Calculated properties

Crystal  System  Theory  ΔE vs. the undeformed cell [meV/atom]  Mean in-plane stress σ<sub>∥</sub> (positive = tensile) [GPa]
alumotantite (AlTaO<sub>4</sub>)  -1.6% (010) biaxial strain  MACE-MPA-0 (machine-learned potential)  6.773  -6.687